Computed values

stannite-type Cu₂S₄SnZn, Ti substitutional on Cu, substituted fraction x = 1/8
functional: r2SCAN+D3(BJ)-ATM
remark: doubtful: the moment doesn't fit the electron count, so bands are partly filled on this k-mesh
calculated E_LUMO − E_HOMO: 0.000 eV

TiCu4 (Pnma), (100) surface, 8.9 Å film
functional: r2SCAN+D3(BJ)
work function: 4.31 eV

CsLaTe2 (R3m)
functional: DFT-HSE06
calculated maximum gap around the Fermi energy: 2.502 eV
calculated E_LUMO − E_HOMO: 2.502 eV

Rb₂Se₅V (C2, monoclinic), (0 0 1) surface, t_film = 9.8 Å
functional: DFT-HSE06
remark: not the ground state; doubtful: the cell isn't fully relaxed
total magnetic moment per atom: 0.12 μB/atom